DFT results

compound  system  functional  remark  binding energy (positive if bound) relative to a free H atom (Fermi level at the CBM of amorphous InGaZnO4) [eV]
near-interfacial V_O defect with one H atom added, a-SiO2 on a-InGaZnO4  0.3 Å into the amorphous SiO2 from interface 1  r2SCAN  one site in one model; a nearby site is lower; a lower state of another sort isn't counted; not checked against measurements  3.48